{"formula": "loss of one H atom from adsorbed HCOOH to the Ru(0001) surface, leaving COOH* and H*, at a C2H5 precoverage of 4.9 per nm²", "case": "1.02 nm² cell", "xc": "harmonic transition-state theory on RPBE//rev-vdW-DF2", "remark": "the layer has a lower arrangement that the search missed; the search may have missed a lower arrangement of the layer; the barrier may be far too high, as the top wasn't joined to the reactant; no saddle, as the path falls straight to the products; the reactant is unbound in this method, so this means little", "log10(kf/s⁻¹) at 200 °C": 7.6, "log10(kf/s⁻¹) at 300 °C": 8.4, "log10(kf/s⁻¹) at 400 °C": 9.1}